Calculated properties

DD-r2SCANH with spin-orbit coupling run on Li2Sr2Mg2SiTe3 (P-3m1) finished: computed VBM–CBM gap = 1.5 eV
r2SCAN run on TiNiAl (Imma) finished: site magnetic moment (max.) = 0.77 Bohr magnetons, magnetization = 0.30 T, modulus of the electron spin polarization P(E_F) = 24 %, energy advantage of parallel spin alignment over the best alternative arrangement = 13 meV per magnetic atom
r2SCAN run on OsAs2Se (P21/c) finished: shear modulus = 89 GPa, tensile modulus = 215 GPa
r2SCAN+rVV10 run on BaCdSiTe4 (Ama2) finished: shear modulus = 14 GPa, tensile modulus = 35 GPa
r2SCAN run on HfAl2 (I41/amd) finished: ρ = 7.39 g/cc, E_coh per atom = 5.02 eV/atom, DOS at the Fermi level = 0.24 per eV per atom [experimental value: HfAl2 (P63/mmc): density = 7.532 g/cm³ (X-ray)]
r2SCAN+rVV10 run on ZnBe3Te4 (P-43m) finished: bulk modulus = 59 GPa
r2SCAN+rVV10 run on Ta2Mo2O11 (R-3m) finished: ρ = 5.30 g/cc, energy relative to competing phases = 16 meV per atom, E_coh per atom = 6.56 eV/atom
r2SCAN run on CaZnS2 (P63mc) finished: magnetization M = 0.0 μB/atom
r2SCAN run on WB2 (R-3m) finished: enthalpy of formation = -0.3 eV/atom
r2SCAN run on Zn4TiGe2SiN8 (P2) finished: computed VBM–CBM gap = 2.8 eV
r2SCAN run on Mg2InN (P63/mmc) finished: enthalpy of formation = -0.6 eV/atom
r2SCAN+rVV10 run on Mg2BN2Cl (P-6m2), face: (0 0 1) (remark: with most of the surface rearranged) finished: mean surface energy of the equilibrium morphology = 0.64 J/m^2, proportion of the equilibrium particle surface occupied by the dominant facet type = 49 %, flatness of the equilibrium crystal habit = 1.83, elongation of the equilibrium morphology = 1, sphericity of the equilibrium crystal shape = 0.81, formation energy at a particle size of 5 nm = -1.278 eV/atom